DFT results

DFT (r2SCAN) predicts that a (100)-oriented surface of monoclinic Na3GaB4O9 (space group P21/m, no. 11) (Na termination above 2 O) has an outer atoms move out from slab middle (Na) of -0.01 Å.
DFT (r2SCAN) gives a (001)-oriented surface of tetragonal Ca5Pd2In (space group I4/mcm, no. 140) (In termination above 2 Ca) a work function of 4.1 eV.